DFT results

Sn3MgO4 (space group Amm2, No. 38) was studied in HLE17, where its effective mass of electrons equals 0.39 m_e.